Computed values

Formula & Space group & Theory & Reflectivity (450 nm) [%] & Reflectivity (550 nm) [%] & Reflectivity (633 nm) [%] & Reflectivity (650 nm) [%] \\
\hline
LaMg₃Pd₂ & C2/m, monoclinic & r2SCAN meta-GGA & 49 & 65 & 70 & 70 \\
Sc₄GaCBi & Cmcm, orthorhombic & r2SCAN meta-GGA & 45 & 41 & 45 & 47 \\
Cs4Hg3Br10 & I4/mmm & r2SCAN+rVV10 & 15 & 16 & 15 & 14 \\
LaPtIn & Pnma, orthorhombic & r2SCAN meta-GGA & 48 & 49 & 49 & 51 \\